DFT results

Ca₂MnNi₄Ge₃ (space group P-4m2, tetragonal) was studied in r2SCAN+SOC, where its orbital moments (spins along c, Mn) equals 0.015 μB and its orbital moments (spins along a, Mn) equals 0.015 μB.
Cs₂TcBrCl₅ (space group I4mm, tetragonal) was studied in r2SCAN+SOC, where its orbital moments (spins along c, Tc) equals -0.024 μB, its orbital moments (spins along c, Br) equals 0.005 μB and its orbital moments (spins along a, Tc) equals -0.004 μB.
VFe₂Ni (space group P4/mmm, tetragonal) was studied in r2SCAN+SOC, where its orbital moments (spins along c, Fe) equals 0.049 μB and its orbital moments (spins along a, Fe) equals 0.045 μB.
Within r2SCAN+SOC, YMo₂Fe₁₀ (space group Immm, orthorhombic) is found to have an orbital moments (spins along b, Y) of -0.006 μB, an orbital moments (spins along b, Mo) of 0.008 μB and an orbital moments (spins along c, Mo) of -0.004 μB.
Within r2SCAN+SOC, Hf2FeRu (space group P4/mmm) is found to have an orbital moments (spins along c, Hf) of -0.010 μB, an orbital moments (spins along a, Hf) of -0.014 μB and an orbital moments (spins along a, Fe) of 0.013 μB.
Ni₅Pd₂ (space group Ibam, orthorhombic) was studied in r2SCAN+SOC, where its orbital moments (spins along b, Pd) equals 0.027 μB.
Zr4Fe5Al (space group P4/mmm) was studied in r2SCAN+SOC, where its orbital moments (spins along c, Al) equals -0.002 μB and its orbital moments (spins along a, Al) equals -0.002 μB.
YMnFe (space group Imma, orthorhombic) was studied in r2SCAN+SOC, where its orbital moments (spins along a, Y) equals -0.003 μB, its orbital moments (spins along a, Mn) equals 0.004 μB, its orbital moments (spins along a, Fe) equals 0.055 μB, its orbital moments (spins along c, Y) equals -0.002 μB, its orbital moments (spins along c, Mn) equals 0.003 μB and its orbital moments (spins along c, Fe) equals 0.057 μB.
Within r2SCAN+SOC, FePd₃ (space group R-3m, rhombohedral) is found to have an orbital moments (spins along c, Fe) of 0.065 μB and an orbital moments (spins along a, Fe) of 0.049 μB.
Within r2SCAN+SOC, Hf₂ZrFe₃ (space group P4/mmm, tetragonal) is found to have an orbital moments (spins along c, Hf) of -0.006 μB.
HfMn₄P₂ (space group P4₂/mnm, tetragonal) was studied in r2SCAN+SOC, where its orbital moments (spins along c, Mn) equals 0.031 μB and its orbital moments (spins along a, Mn) equals 0.022 μB.
Within r2SCAN+SOC, LaCo12B6 (space group R-3m) is found to have an orbital moments (spins along a, La) of -0.010 μB.
Within r2SCAN+SOC, Ni2CoSe4 (space group Cm) is found to have an orbital moments (spins along [1 0 0.98], Co) of 0.005 μB and an orbital moments (spins along c, Co) of 0.002 μB.
Within r2SCAN+SOC, μ-Nb₇Co₆ is found to have an orbital moments (spins along [211], Co) of 0.060 μB.
Within r2SCAN+SOC, Li₂CrTiS₄ (space group P2/m, monoclinic) is found to have an orbital moments (spins along [0.45 0 1], Cr) of -0.016 μB, an orbital moments (spins along [0.45 0 1], Ti) of -0.020 μB, an orbital moments (spins along b, Cr) of -0.016 μB and an orbital moments (spins along b, Ti) of -0.012 μB.
Fe2MnSn (space group I4mm) was studied in r2SCAN+SOC, where its orbital moments (spins along c, Fe) equals 0.065 μB, its orbital moments (spins along c, Mn) equals 0.025 μB, its orbital moments (spins along a, Fe) equals 0.069 μB and its orbital moments (spins along a, Mn) equals 0.019 μB.